First-principles data

1. TiMoSe2Te2 (P3m1): PBEsol calculated band gap 0.00 eV